Calculated properties

GGA-PBE predicts that trigonal Eu₂PI₂ (space group #164) has a magnetic moment of 2.6 μB per atom.

r2SCAN meta-GGA predicts that cubic FeRhGe (space group #216) has a magnetic moment of 1.0 μB per atom.

r2SCAN+rVV10 gives monoclinic Ca₃C₃Cl₂ (space group #12) a magnetic moment of 0.0 μB per atom.

r2SCAN meta-GGA gives NaRh4As2Te (space group P4/mmm) a magnetic moment of 0.0 μB per atom.